Co monomer on Cu(111) with a quarter of the first-layer atoms replaced by Si; r2SCAN+rVV10 (remark: the added element's arrangement is assumed); d_min(adatom–Cu) at the saddle point of the lowest-energy hopping path: 2.32 Å; adatom height at the transition state of the easiest hop, relative to the clean surface's outermost atom: 1.82 Å; Bader charge in the transition state (TS) of the easiest hop: 0.25 e; magnitude of the adatom's Hirshfeld magnetic moment (spin only) at the easiest hop's transition state: 2.13 μ_B